First-principles data

| compound | space group | theory | result |
|---|---|---|---|
| magnesium manganese titanium oxide Mg14MnTiO16 | Pmmm | DFT-r2SCAN | lowest magnon velocity 0.93 km s⁻¹ |
| intermetallic Zr2IrZn16 | R3m | DFT-r2SCAN | main component Vzz of the EFG tensor at Ir -4.97 ×10²¹ V/m²; asymmetry parameter η of the Ir EFG tensor 0.00; Ir quadrupolar coupling magnitude 98.0 MHz; maximum iridium nuclear quadrupole resonance (NQR) frequency 49.0 MHz |